{"compound": "trigonal Cs3Bi2Br9 (cesium bismuth bromide)", "space_group": "No. 164", "system": "(0001) surface, CsBr3 termination above Bi", "method": "r2SCAN+rVV10", "surface energy [J/m2]": 0.13}
{"compound": "La3Ta0.5Sb0.5O7", "space_group": "No. 63", "system": "disordered solid solution", "method": "HSE06", "calculated band gap with spin-orbit coupling [eV]": 5.08, "calculated least direct gap [eV]": 5.25, "calculated gap bowing [eV]": -0.98, "bowing with spin-orbit coupling [eV]": -1.05}
{"compound": "BaCaO2", "space_group": "Pnma", "system": "Li on Ca's site, in the growth that favours it most", "method": "r2SCAN with HSE06 band edges", "remark": "further charges may be stable", "formation energy with Fermi level at valence band top (charge +1) [eV]": 1.08, "formation energy with Fermi level at valence band top (charge 0) [eV]": 0.99, "formation energy with Fermi level at valence band top (charge -1) [eV]": 1.85}
{"compound": "orthorhombic Sr2ZnP2 (strontium zinc phosphide)", "space_group": "No. 36", "system": "terbium dopant on a strontium site, at (0, 0.03, 0), Wyckoff 4a", "method": "r2SCAN+rVV10 with HSE06 band edges", "remark": "4f levels left out", "transition level above valence band (+1/0) [eV]": 1.52, "transition level below conduction band (+1/0) [eV]": 0.02}
{"compound": "m-ZrO2", "system": "native oxygen interstitial complexed with a germanium dopant on a zirconium site", "method": "r²SCAN", "transition level above valence band (+2/+1) [eV]": 0.11, "transition level above valence band (+1/0) [eV]": 0.50, "transition level above valence band (0/-2) [eV]": 1.68, "transition level above valence band (-2/-4) [eV]": 3.30}
{"compound": "(111) tau-boride Co20Al3B6 surface", "system": "Co6Al termination above Co", "method": "r²SCAN", "work function [eV]": 4.82}
{"compound": "tetragonal La2NiO4 (lanthanum nickel oxide)", "space_group": "No. 139", "system": "(001) surface, O termination above La", "method": "r2SCAN+U", "surface energy [J/m2]": 1.30}
{"compound": "(010) orthorhombic intermetallic TbPdGa2 surface", "space_group": "No. 63", "system": "Tb termination above 2 Ga", "method": "r²SCAN", "outer atoms move out from slab middle (Tb) [Å]": -0.11}
{"compound": "orthorhombic YCrB4 (yttrium chromium boride)", "space_group": "No. 55", "system": "(211) surface, YCrB4 termination above YCrB4", "method": "r²SCAN", "moment within spheres of topmost atoms (Cr) [μB]": 2.28}
{"compound": "(011) monoclinic Sb2F7 surface", "space_group": "No. 11", "system": "2 F termination above F", "method": "r2SCAN+rVV10", "filled surface states above valence top [eV]": 0.32, "empty surface states below conduction bottom [eV]": 0.18, "tensile surface stress averaged over directions [N/m]": 0.0}
{"compound": "tetragonal AgZn2GaO4 (silver zinc gallium oxide)", "space_group": "No. 121", "system": "lithium dopant on a zinc site", "method": "r2SCAN with HSE06 band edges", "unpaired electrons (charge 0)": 1, "unpaired electrons (charge -1)": 0.00}
{"compound": "alpha-Al2O3", "space_group": "R-3c", "system": "Cl on O's site next to Ga on Al's site", "method": "r²SCAN", "remark": "some electrons of Ga_Al(-2) may be the host's own", "binding energy (positive if they attract) (Cl_O(+1) + Ga_Al(-2) → Cl_O–Ga_Al(-1)) [eV]": 1.94}